Crystal  Symmetry  Functional  CIE 1976 lightness  Redness (a*)  CIELAB yellow-blue coordinate b*  CIELAB chroma C*
TiNi10B3  Fm-3m  r2SCAN  81  3  5  6